First-principles data

Mn23FeO32 (P-1) / r2SCAN+U / electron effective mass 1.60 m₀